Computed values

RbTi3Te5 (P6/mmm)
functional: r2SCAN+rVV10
net magnetization: 0.00 Bohr magnetons per atom

Al5 Au3 Y2 (Ibam, #72)
functional: DFT (r2SCAN)
net magnetization: 0.00 Bohr magnetons per atom

shandite-type Rh3Tl2S2
functional: DFT (r2SCAN)
net magnetization: 0.00 Bohr magnetons per atom

Na3SrTa4O12 (Amm2)
functional: DFT (r2SCAN)
net magnetization: 0.00 Bohr magnetons per atom

B1 Co3 Cu1 Lu1 (P6/mmm, #191)
functional: DFT (r2SCAN)
remark: the magnetic order is undecided
net magnetization: 0.40 Bohr magnetons per atom

Ag2HgGeSe3S (Cm)
functional: r2SCAN+rVV10
net magnetization: 0.00 Bohr magnetons per atom

Ga2 Li1 Zr1 (P4/mmm, #123)
functional: DFT (r2SCAN)
net magnetization: 0.00 Bohr magnetons per atom

Al1 As3 In2 (I-4m2, #119)
functional: DFT (r2SCAN)
net magnetization: 0.00 Bohr magnetons per atom

HoTcAl (Imma)
functional: DFT (r2SCAN)
remark: 4f moments left out
net magnetization: 0.00 Bohr magnetons per atom

Ge1 O4 V1 (I41md, #109)
functional: r2SCAN+U
net magnetization: 0.00 Bohr magnetons per atom

Au4 Hf1 Pd4 (I4/mmm, #139)
functional: DFT (r2SCAN)
net magnetization: 0.00 Bohr magnetons per atom

CaNiO2 (R-3m)
functional: r2SCAN+U
net magnetization: 0.00 Bohr magnetons per atom